Simulation summary

Task: estimate the HSE06 + spin-orbit coupling result for conduction-band electrons in pseudowollastonite-type barium germanate (C2/c).
Answer: Seebeck coefficient at 600 K (doping 1e+18 per cm³) -481 μV/K, Seebeck coefficient at 600 K (doping 1e+19 per cm³) -286 μV/K and Seebeck coefficient at 600 K (doping 1e+20 per cm³) -116 μV/K

Task: estimate the r2SCAN + spin-orbit coupling result for conduction-band electrons in orthorhombic lead bromide.
Answer: Seebeck coefficient at 600 K (doping 1e+18 per cm³) -758 μV/K, Seebeck coefficient at 600 K (doping 1e+19 per cm³) -559 μV/K, Seebeck coefficient at 600 K (doping 1e+20 per cm³) -361 μV/K and Seebeck coefficient at 600 K (doping 1e+21 per cm³) -164 μV/K

Q: What does HSE06 + spin-orbit coupling give for holes in the valence band of YAuO3 (yttrium gold oxide) (Pbcm)?
A: The Seebeck coefficient at 600 K (doping 1e+18 per cm³) is 772 μV/K, the Seebeck coefficient at 600 K (doping 1e+19 per cm³) is 574 μV/K, the Seebeck coefficient at 600 K (doping 1e+20 per cm³) is 376 μV/K and the Seebeck coefficient at 600 K (doping 1e+21 per cm³) is 183 μV/K.

Task: estimate the r2SCAN + spin-orbit coupling result for conduction-band electrons in AlGeS (R-3m) (remark: The undoped crystal's own electrons and holes change the coefficient by 10 μV/K or more up to 10¹⁸ per cm³ at 600 K and up to 10¹⁹ at 900 K, and the second set's often at heavier doping and lower temperature too. Those values hang on the gap, and on giving electrons and holes the same relaxation time. r2SCAN usually makes a gap too narrow. HSE06 gives these bands a gap of 0.78 eV).
Answer: Seebeck coefficient at 600 K (doping 1e+18 per cm³) -328 μV/K, Seebeck coefficient at 600 K (doping 1e+19 per cm³) -443 μV/K, Seebeck coefficient at 600 K (doping 1e+20 per cm³) -255 μV/K and Seebeck coefficient at 600 K (doping 1e+21 per cm³) -98 μV/K

Task: estimate the HSE06 + spin-orbit coupling result for holes in the valence band of Mg5Se4S (Immm).
Answer: Seebeck coefficient at 600 K (doping 1e+18 per cm³) 606 μV/K, Seebeck coefficient at 600 K (doping 1e+19 per cm³) 408 μV/K, Seebeck coefficient at 600 K (doping 1e+20 per cm³) 219 μV/K and Seebeck coefficient at 600 K (doping 1e+21 per cm³) 98 μV/K

Task: estimate the HSE06 + spin-orbit coupling result for holes in the valence band of SrPtGe3 (strontium platinum germanide) (I4mm).
Answer: Seebeck coefficient at 600 K (doping 1e+18 per cm³) -6 μV/K, Seebeck coefficient at 600 K (doping 1e+19 per cm³) -6 μV/K, Seebeck coefficient at 600 K (doping 1e+20 per cm³) -6 μV/K and Seebeck coefficient at 600 K (doping 1e+21 per cm³) -5 μV/K

Task: estimate the HSE06 + spin-orbit coupling result for conduction-band electrons in MgBeTe2 (magnesium beryllium telluride) (P-4m2).
Answer: Seebeck coefficient at 600 K (doping 1e+18 per cm³) -613 μV/K, Seebeck coefficient at 600 K (doping 1e+19 per cm³) -416 μV/K, Seebeck coefficient at 600 K (doping 1e+20 per cm³) -226 μV/K and Seebeck coefficient at 600 K (doping 1e+21 per cm³) -83 μV/K

Task: estimate the r2SCAN + spin-orbit coupling result for conduction-band electrons in Na2ZrSe3 (sodium zirconium selenide) (C2/m).
Answer: Seebeck coefficient at 600 K (doping 1e+18 per cm³) -687 μV/K, Seebeck coefficient at 600 K (doping 1e+19 per cm³) -490 μV/K, Seebeck coefficient at 600 K (doping 1e+20 per cm³) -300 μV/K and Seebeck coefficient at 600 K (doping 1e+21 per cm³) -137 μV/K

Task: estimate the HSE06 + spin-orbit coupling result for conduction-band electrons in indium tantalate (C2/m).
Answer: Seebeck coefficient at 600 K (doping 1e+18 per cm³) -541 μV/K, Seebeck coefficient at 600 K (doping 1e+19 per cm³) -344 μV/K, Seebeck coefficient at 600 K (doping 1e+20 per cm³) -163 μV/K and Seebeck coefficient at 600 K (doping 1e+21 per cm³) -54 μV/K

Task: estimate the r2SCAN + spin-orbit coupling result for conduction-band electrons in Ba3W2O9 (barium tungsten oxide) (R-3m).
Answer: Seebeck coefficient at 600 K (doping 1e+18 per cm³) -628 μV/K, Seebeck coefficient at 600 K (doping 1e+19 per cm³) -430 μV/K, Seebeck coefficient at 600 K (doping 1e+20 per cm³) -240 μV/K and Seebeck coefficient at 600 K (doping 1e+21 per cm³) -98 μV/K

Task: estimate the HSE06 + spin-orbit coupling result for conduction-band electrons in C4H7ClN2Na2O4S (Imma).
Answer: Seebeck coefficient at 600 K (doping 1e+18 per cm³) -678 μV/K, Seebeck coefficient at 600 K (doping 1e+19 per cm³) -480 μV/K, Seebeck coefficient at 600 K (doping 1e+20 per cm³) -282 μV/K and Seebeck coefficient at 600 K (doping 1e+21 per cm³) -91 μV/K

Q: What does r2SCAN + spin-orbit coupling give for holes in the valence band of In2SnS (indium tin sulfide) (I-42d) (remark: The undoped crystal's own electrons and holes change the coefficient by 10 μV/K or more up to 10¹⁹ per cm³ at 300 K, up to 10²⁰ at 600 K and up to 10²⁰ at 900 K, and the second set's often at heavier doping and lower temperature too. Those values, of which some even have their sign reversed, hang on the gap, and on giving electrons and holes the same relaxation time. r2SCAN can close a real gap. HSE06 gives these bands a gap of 0.25 eV)?
A: The Seebeck coefficient at 600 K (doping 1e+18 per cm³) is -61 μV/K, the Seebeck coefficient at 600 K (doping 1e+19 per cm³) is -3 μV/K, the Seebeck coefficient at 600 K (doping 1e+20 per cm³) is 229 μV/K and the Seebeck coefficient at 600 K (doping 1e+21 per cm³) is 134 μV/K.

Q: What does r2SCAN + spin-orbit coupling give for holes in the valence band of intermetallic ScNbPt2Sn2 (Pmn21) (remark: The undoped crystal's own electrons and holes change the coefficient by 10 μV/K or more up to 10¹⁸ per cm³ at 600 K and up to 10¹⁹ at 900 K, and the second set's often at heavier doping and lower temperature too. Those values, of which some even have their sign reversed, hang on the gap, and on giving electrons and holes the same relaxation time. HSE06 gives these bands a gap of 0.88 eV)?
A: The Seebeck coefficient at 600 K (doping 1e+18 per cm³) is 360 μV/K, the Seebeck coefficient at 600 K (doping 1e+19 per cm³) is 414 μV/K, the Seebeck coefficient at 600 K (doping 1e+20 per cm³) is 223 μV/K and the Seebeck coefficient at 600 K (doping 1e+21 per cm³) is 69 μV/K.

Q: What does HSE06 + spin-orbit coupling give for conduction-band electrons in yttrium scandate (P63/mmc)?
A: The Seebeck coefficient at 600 K (doping 1e+18 per cm³) is -692 μV/K, the Seebeck coefficient at 600 K (doping 1e+19 per cm³) is -493 μV/K, the Seebeck coefficient at 600 K (doping 1e+20 per cm³) is -295 μV/K and the Seebeck coefficient at 600 K (doping 1e+21 per cm³) is -103 μV/K.

Task: estimate the r2SCAN + spin-orbit coupling result for holes in Sc11Nb3O24 (P1).
Answer: Seebeck coefficient at 600 K (doping 1e+18 per cm³) 775 μV/K, Seebeck coefficient at 600 K (doping 1e+19 per cm³) 577 μV/K, Seebeck coefficient at 600 K (doping 1e+20 per cm³) 379 μV/K and Seebeck coefficient at 600 K (doping 1e+21 per cm³) 186 μV/K

Task: estimate the r2SCAN + spin-orbit coupling result for electrons in ZnHfO3 (R-3c).
Answer: Seebeck coefficient at 600 K (doping 1e+18 per cm³) -471 μV/K, Seebeck coefficient at 600 K (doping 1e+19 per cm³) -277 μV/K and Seebeck coefficient at 600 K (doping 1e+20 per cm³) -110 μV/K

Q: What does r2SCAN + spin-orbit coupling give for holes in the valence band of lutetium carbodiimide (R-3c)?
A: The Seebeck coefficient at 600 K (doping 1e+18 per cm³) is 795 μV/K, the Seebeck coefficient at 600 K (doping 1e+19 per cm³) is 597 μV/K, the Seebeck coefficient at 600 K (doping 1e+20 per cm³) is 399 μV/K and the Seebeck coefficient at 600 K (doping 1e+21 per cm³) is 203 μV/K.

Task: estimate the HSE06 + spin-orbit coupling result for holes in Rb3TiF7 (P4/mbm) (remark: The holes are so heavy that they may hop rather than move in bands, which the calculation assumes).
Answer: Seebeck coefficient at 600 K (doping 1e+18 per cm³) 858 μV/K, Seebeck coefficient at 600 K (doping 1e+19 per cm³) 660 μV/K, Seebeck coefficient at 600 K (doping 1e+20 per cm³) 461 μV/K and Seebeck coefficient at 600 K (doping 1e+21 per cm³) 260 μV/K

Q: What does HSE06 + spin-orbit coupling give for holes in the valence band of KNaTeO3·3H2O (P31c)?
A: The Seebeck coefficient at 600 K (doping 1e+18 per cm³) is 784 μV/K, the Seebeck coefficient at 600 K (doping 1e+19 per cm³) is 585 μV/K, the Seebeck coefficient at 600 K (doping 1e+20 per cm³) is 386 μV/K and the Seebeck coefficient at 600 K (doping 1e+21 per cm³) is 182 μV/K.

Task: estimate the HSE06 + spin-orbit coupling result for electrons in Na2U2SiO8F2 (I41/amd) (remark: The electrons are so heavy that they may hop rather than move in bands, which the calculation assumes).
Answer: Seebeck coefficient at 600 K (doping 1e+18 per cm³) -841 μV/K, Seebeck coefficient at 600 K (doping 1e+19 per cm³) -642 μV/K, Seebeck coefficient at 600 K (doping 1e+20 per cm³) -444 μV/K and Seebeck coefficient at 600 K (doping 1e+21 per cm³) -243 μV/K

Task: estimate the r2SCAN + spin-orbit coupling result for holes in the valence band of InGaSnO5 (indium gallium tin oxide) (P2/m) (remark: The holes are so heavy that they may hop rather than move in bands, which the calculation assumes).
Answer: Seebeck coefficient at 600 K (doping 1e+18 per cm³) 846 μV/K, Seebeck coefficient at 600 K (doping 1e+19 per cm³) 648 μV/K, Seebeck coefficient at 600 K (doping 1e+20 per cm³) 450 μV/K and Seebeck coefficient at 600 K (doping 1e+21 per cm³) 252 μV/K

Task: estimate the r2SCAN + spin-orbit coupling result for conduction-band electrons in palladium(II) bromide (C2/c) (remark: The undoped crystal's own electrons and holes change the coefficient by 10 μV/K or more up to 10¹⁹ per cm³ at 900 K, and the second set's often at heavier doping and lower temperature too. Those values hang on the gap, and on giving electrons and holes the same relaxation time. r2SCAN usually makes a gap too narrow. HSE06 gives these bands a gap of 1.84 eV).
Answer: Seebeck coefficient at 600 K (doping 1e+18 per cm³) -638 μV/K, Seebeck coefficient at 600 K (doping 1e+19 per cm³) -450 μV/K, Seebeck coefficient at 600 K (doping 1e+20 per cm³) -260 μV/K and Seebeck coefficient at 600 K (doping 1e+21 per cm³) -109 μV/K

Q: What does r2SCAN + spin-orbit coupling give for electrons in K3As (P63/mmc) (remark: The undoped crystal's own electrons and holes change the coefficient by 10 μV/K or more up to 10¹⁸ per cm³ at 600 K and up to 10¹⁹ at 900 K, and the second set's often at heavier doping and lower temperature too. Those values hang on the gap, and on giving electrons and holes the same relaxation time. r2SCAN usually makes a gap too narrow. HSE06 gives these bands a gap of 0.71 eV)?
A: The Seebeck coefficient at 600 K (doping 1e+18 per cm³) is -322 μV/K, the Seebeck coefficient at 600 K (doping 1e+19 per cm³) is -177 μV/K and the Seebeck coefficient at 600 K (doping 1e+20 per cm³) is -61 μV/K.

Task: estimate the r2SCAN + spin-orbit coupling result for conduction-band electrons in TlCu3Se2 (thallium copper selenide) (C2/m) (remark: The undoped crystal's own electrons and holes change the coefficient by 10 μV/K or more up to 10¹⁸ per cm³ at 300 K, up to 10²⁰ at 600 K and up to 10²⁰ at 900 K, and the second set's often at heavier doping and lower temperature too. Those values hang on the gap, and on giving electrons and holes the same relaxation time. r2SCAN usually makes a gap too narrow. HSE06 gives these bands a gap of 0.62 eV).
Answer: Seebeck coefficient at 600 K (doping 1e+18 per cm³) -91 μV/K, Seebeck coefficient at 600 K (doping 1e+19 per cm³) -146 μV/K, Seebeck coefficient at 600 K (doping 1e+20 per cm³) -192 μV/K and Seebeck coefficient at 600 K (doping 1e+21 per cm³) -72 μV/K

Q: What does r2SCAN + spin-orbit coupling give for holes in the valence band of AlGeO3 (P-31m)?
A: The Seebeck coefficient at 600 K (doping 1e+18 per cm³) is 610 μV/K, the Seebeck coefficient at 600 K (doping 1e+19 per cm³) is 413 μV/K, the Seebeck coefficient at 600 K (doping 1e+20 per cm³) is 229 μV/K and the Seebeck coefficient at 600 K (doping 1e+21 per cm³) is 117 μV/K.

Q: What does HSE06 + spin-orbit coupling give for conduction-band electrons in ZnGe2F6 (C2/c)?
A: The Seebeck coefficient at 600 K (doping 1e+18 per cm³) is -789 μV/K, the Seebeck coefficient at 600 K (doping 1e+19 per cm³) is -591 μV/K, the Seebeck coefficient at 600 K (doping 1e+20 per cm³) is -392 μV/K and the Seebeck coefficient at 600 K (doping 1e+21 per cm³) is -194 μV/K.

Task: estimate the r2SCAN + spin-orbit coupling result for holes in the valence band of Rb3(B12H12)Br (R-3m).
Answer: Seebeck coefficient at 600 K (doping 1e+18 per cm³) 766 μV/K, Seebeck coefficient at 600 K (doping 1e+19 per cm³) 568 μV/K, Seebeck coefficient at 600 K (doping 1e+20 per cm³) 369 μV/K and Seebeck coefficient at 600 K (doping 1e+21 per cm³) 170 μV/K

Q: What does HSE06 + spin-orbit coupling give for conduction-band electrons in Ga2Ge2O7 (C2/m)?
A: The Seebeck coefficient at 600 K (doping 1e+18 per cm³) is -426 μV/K, the Seebeck coefficient at 600 K (doping 1e+19 per cm³) is -233 μV/K and the Seebeck coefficient at 600 K (doping 1e+20 per cm³) is -81 μV/K.

Task: estimate the HSE06 + spin-orbit coupling result for holes in the valence band of C4H6N11NaO2 (C2/c).
Answer: Seebeck coefficient at 600 K (doping 1e+18 per cm³) 701 μV/K, Seebeck coefficient at 600 K (doping 1e+19 per cm³) 502 μV/K, Seebeck coefficient at 600 K (doping 1e+20 per cm³) 305 μV/K and Seebeck coefficient at 600 K (doping 1e+21 per cm³) 112 μV/K

Task: estimate the r2SCAN + spin-orbit coupling result for conduction-band electrons in BaAl2P2 (barium aluminum phosphide) (P21/c) (remark: The undoped crystal's own electrons and holes change the coefficient by 10 μV/K or more up to 10¹⁸ per cm³ at 900 K, and the second set's often at heavier doping and lower temperature too. Those values hang on the gap, and on giving electrons and holes the same relaxation time. r2SCAN usually makes a gap too narrow. HSE06 gives these bands a gap of 1.56 eV).
Answer: Seebeck coefficient at 600 K (doping 1e+18 per cm³) -667 μV/K, Seebeck coefficient at 600 K (doping 1e+19 per cm³) -469 μV/K, Seebeck coefficient at 600 K (doping 1e+20 per cm³) -276 μV/K and Seebeck coefficient at 600 K (doping 1e+21 per cm³) -113 μV/K

Q: What does r2SCAN + spin-orbit coupling give for conduction-band electrons in MgSnAsP (Cc)?
A: The Seebeck coefficient at 600 K (doping 1e+18 per cm³) is -346 μV/K, the Seebeck coefficient at 600 K (doping 1e+19 per cm³) is -176 μV/K, the Seebeck coefficient at 600 K (doping 1e+20 per cm³) is -138 μV/K and the Seebeck coefficient at 600 K (doping 1e+21 per cm³) is -105 μV/K.

Q: What does r2SCAN + spin-orbit coupling give for conduction-band electrons in alpha-strontium uranate (remark: The electrons are so heavy that they may hop rather than move in bands, which the calculation assumes)?
A: The Seebeck coefficient at 600 K (doping 1e+18 per cm³) is -858 μV/K, the Seebeck coefficient at 600 K (doping 1e+19 per cm³) is -659 μV/K, the Seebeck coefficient at 600 K (doping 1e+20 per cm³) is -461 μV/K and the Seebeck coefficient at 600 K (doping 1e+21 per cm³) is -261 μV/K.